{"compound": "aqueous cleavage of the Si-Si bond of SiH2(OH)-SiH2PH2 (a cluster model of phosphorus-doped silicon) by HF2⁻", "system": "with 3 extra explicit water molecules and 1 M etchant, via an associative route", "method": "ωB97M-V/SMD//B3LYP-D4", "remark": "this method missed its lab check; the change with temperature is unreliable", "Gibbs energy barrier at 80 °C (largest rise from the reactants or any minimum reached first) [kJ/mol]": 77.5, "log10 of the Eyring rate per bond in s⁻¹ (80 °C, 1 mol/L of etchant)": 1.4}
{"compound": "cleavage of the Si–O bond in SiH3-OH by aqueous H3PO4", "system": "with 3 extra explicit water molecules and 1 M etchant, via an associative route", "method": "ωB97M-V/SMD//B3LYP-D4", "remark": "this method missed its lab check; the change with temperature is unreliable", "Gibbs energy barrier at 80 °C (largest rise from the reactants or any minimum reached first) [kJ/mol]": 70.2, "log10 of the Eyring rate per bond in s⁻¹ (80 °C, 1 mol/L of etchant)": 2.5, "Gibbs energy barrier at 160 °C (largest rise from the reactants or any minimum reached first) [kJ/mol]": 84.8, "log10 of the Eyring rate per bond in s⁻¹ (160 °C, 1 mol/L of etchant)": 2.7}